1. Si(111) with top-site H termination (one H per top Si atom) and 7.8 Cl per nm² substituted for H, removal of one surface atom as SiCl4(g), periodic surface cell, 1.15 nm² in area: RPBE//r2SCAN+rVV10 (remark: not checked against measurements; an upper bound; its electronic state is in doubt) removal energy (at the easiest site found, with any ligands taken from the surface) 4.55 eV
2. initially unpassivated InP(110) with hydrogen adsorbed to an areal density of 16.3 atoms/nm², removal of one surface atom as PH3(g), periodic surface cell, 1.47 nm² in area: HSE06//r2SCAN+rVV10 (remark: not checked against measurements; a rebuilt layer, which a real surface needn't reach; an upper bound) removal energy (at the easiest site found, with any ligands taken from the surface) 1.14 eV
3. F-adsorbed Cu(110) (θ = 8.4 F/nm², initially adsorbate-free surface), removal of one surface atom as CuF2(g), periodic surface cell, 0.72 nm² in area: r2SCAN+rVV10 (remark: not checked against measurements; an upper bound) removal energy (at the easiest site found, with any ligands taken from the surface) 3.87 eV
4. initially bare Si0.5Ge0.5(100), with buckled dimers (p(2×2)), after adsorbing 3.3 F per nm², removal of one surface atom as GeF4(g), 1.23 nm² cell: rev-vdW-DF2//r2SCAN+rVV10 (remark: not checked against measurements; an upper bound; one random arrangement of the alloy) removal energy (at the easiest site found, with any ligands taken from the surface) 7.37 eV
5. hydroxylated monoclinic HfO2(-111), with 2.3 terminal OH and 2.3 bridging OH per nm², after adsorbing 4.6 HCl per nm², removal of one surface atom as HfCl4(g), 1.31 nm² cell: HSE06//r2SCAN+rVV10 (remark: not checked against measurements; an upper bound) removal energy (at the easiest site found, with any ligands taken from the surface) 5.14 eV
6. Cl-adsorbed Ru(0001) (θ = 7.9 Cl/nm², initially adsorbate-free surface), removal of one surface atom as RuCl3(g), periodic surface cell, 0.76 nm² in area: rev-vdW-DF2//r2SCAN+rVV10 (remark: not checked against measurements; an upper bound) removal energy (at the easiest site found, with any ligands taken from the surface) 7.24 eV
7. Br-adsorbed Al(111) (θ = 3.6 Br/nm², initially adsorbate-free surface), removal of one surface atom as AlBr(g), periodic surface cell, 0.83 nm² in area: RPBE//r2SCAN+rVV10 (remark: not checked against measurements; an upper bound) removal energy (at the easiest site found, with any ligands taken from the surface) 1.47 eV
8. initially unpassivated RuAl(110) with iodine adsorbed to an areal density of 1.0 atoms/nm², removal of one surface atom as Ru(g), periodic surface cell, 1.00 nm² in area: r2SCAN+rVV10 (remark: not checked against measurements; an upper bound; its electronic state is in doubt; r2SCAN+rVV10's magnetism here may be an artefact) removal energy (at the easiest site found, with any ligands taken from the surface) 7.46 eV
9. surface obtained by adsorbing 7.2 HF per nm² on bare a-Al2O3, removal of one surface atom as H2O(g), periodic surface cell, 1.11 nm² in area: rev-vdW-DF2//r2SCAN+rVV10 (remark: not checked against measurements; a rebuilt layer, which a real surface needn't reach; an upper bound; one patch of a glass that a learned potential made) removal energy (at the easiest site found, with any ligands taken from the surface) 1.86 eV
10. initially clean Ge(100)-p(2×2) with buckled dimers after adsorption of 18.8 O atoms per nm², removal of one surface atom as GeO(g), periodic surface cell, 1.28 nm² in area: r2SCAN+rVV10 (remark: not checked against measurements; a rebuilt layer, which a real surface needn't reach; an upper bound) removal energy (at the easiest site found, with any ligands taken from the surface) 3.61 eV
11. initially unpassivated TiN(100) with chlorine adsorbed to an areal density of 11.2 atoms/nm², removal of one surface atom as TiCl(g), periodic surface cell, 0.71 nm² in area: RPBE//r2SCAN+rVV10 (remark: not checked against measurements; a rebuilt layer, which a real surface needn't reach; an upper bound) removal energy (at the easiest site found, with any ligands taken from the surface) 5.77 eV
12. rearranged form of bare β-Ga2O3(010), after adsorbing 10.2 HCl per nm², removal of one surface atom as H2O(g), 1.37 nm² cell: rev-vdW-DF2//r2SCAN+rVV10 (remark: not checked against measurements; a rebuilt layer, which a real surface needn't reach; an upper bound) removal energy (at the easiest site found, with any ligands taken from the surface) 0.56 eV
13. F-adsorbed W(110) (θ = 4.7 F/nm², initially adsorbate-free surface), removal of one surface atom as W(g), periodic surface cell, 0.85 nm² in area: RPBE//r2SCAN+rVV10 (remark: not checked against measurements; an upper bound) removal energy (at the easiest site found, with any ligands taken from the surface) 7.74 eV
14. 0.8 HF/nm² adsorbed on hydroxylated monoclinic ZrO2(-111) with an initial bridging-OH coverage of 4.5 nm⁻², removal of one surface atom as H2O(g), periodic surface cell, 1.33 nm² in area: RPBE//r2SCAN+rVV10 (remark: not checked against measurements; a rebuilt layer, which a real surface needn't reach; an upper bound) removal energy (at the easiest site found, with any ligands taken from the surface) 0.60 eV
15. Br-adsorbed Mo(110) (θ = 14.3 Br/nm², initially adsorbate-free surface), removal of one surface atom as MoBr5(g), periodic surface cell, 0.84 nm² in area: r2SCAN+rVV10 (remark: not checked against measurements; a rebuilt layer, which a real surface needn't reach; an upper bound) removal energy (at the easiest site found, with any ligands taken from the surface) -0.20 eV
16. bare 2×1-reconstructed diamond(100), dimers symmetric, following fluorine adsorption to 7.9 × 10¹⁴ cm⁻², removal of one surface atom as CF(g), periodic surface cell, 1.01 nm² in area: r2SCAN+rVV10 (remark: not checked against measurements; an upper bound; its electronic state is in doubt; r2SCAN+rVV10's magnetism here may be an artefact) removal energy (at the easiest site found, with any ligands taken from the surface) 8.33 eV
17. InGaZnO4 (amorphous, OH-terminated, rearranged) with F substituted for OH at an areal density of 5.2 nm⁻², removal of one surface atom as GaF3(g), periodic surface cell, 1.16 nm² in area: r2SCAN+rVV10 (remark: not checked against measurements; an upper bound; one patch of a glass that a learned potential made) removal energy (at the easiest site found, with any ligands taken from the surface) 6.11 eV
18. Br-adsorbed Ag(100) (θ = 3.0 Br/nm², initially adsorbate-free surface), removal of one surface atom as AgBr(g), periodic surface cell, 1.33 nm² in area: rev-vdW-DF2//r2SCAN+rVV10 (remark: not checked against measurements; an upper bound) removal energy (at the easiest site found, with any ligands taken from the surface) 3.29 eV
19. initially bare wurtzite ZnO(10-10) slab with 8.9 adsorbed HCl per nm², removal of one surface atom as ZnCl2(g), periodic surface cell, 1.34 nm² in area: r2SCAN+rVV10 (remark: not checked against measurements; a rebuilt layer, which a real surface needn't reach; an upper bound) removal energy (at the easiest site found, with any ligands taken from the surface) 2.09 eV
20. initially bare anatase TiO2(101), after replacing 3.4 O per nm² by 2 Br each, removal of one surface atom as TiBr4(g), 1.16 nm² cell: RPBE//r2SCAN+rVV10 (remark: not checked against measurements; an upper bound) removal energy (at the easiest site found, with any ligands taken from the surface) -0.51 eV
21. initially bare AlN(10-10), after adsorbing 13.0 F per nm², removal of one surface atom as AlF3(g), 0.93 nm² cell: r2SCAN+rVV10 (remark: not checked against measurements; a rebuilt layer, which a real surface needn't reach; an upper bound; not fully relaxed) removal energy (at the easiest site found, with any ligands taken from the surface) 3.22 eV